DFT results

N vacancy near the Si3N4/GaN interface, polar faces of GaN, 3.3 Å into GaN from interface 2, N-face GaN (000-1) / Si3N4, 4-fold Ga coordination by HSE06 (remark: one site in one model; a metastable level; this method missed its lab check) -> E_T,vert(+3→+2) − E_V(GaN) 1.65 eV, reorganization energy in the final charge state, q = +3 → +2 0.97 eV, mass-weighted displacement ΔQ between charge states +3 and +2 3.8 amu^½ Å
near-interface Ga dangling bond with three N back-bonds at SiO2 on both polar faces of GaN, 0.6 Å inside GaN from interface 1, SiO2/GaN on the (0001) Ga face by HSE06 (remark: one site in one model; this method failed its lab check on Si and SiC) -> E_T,vert(0→+1) − E_V(GaN) 1.73 eV, reorganization energy in the final charge state, q = 0 → +1 1.19 eV, mass-weighted displacement ΔQ between charge states +1 and 0 4.0 amu^½ Å
V_N near the Al2O3/GaN(0001) interface, 6.1 Å into GaN from interface 2, N-face GaN (000-1) / Al2O3, 4-fold Ga coordination by HSE06 (remark: one site in one model; this method missed its lab check) -> E_T,vert(+1→0) − E_V(GaN) 3.72 eV, reorganization energy in the final charge state, q = +1 → 0 0.68 eV, E_T,vert(0→+1) − E_V(GaN) 2.20 eV, reorganization energy in the final charge state, q = 0 → +1 0.84 eV, mass-weighted displacement ΔQ between charge states +1 and 0 3.2 amu^½ Å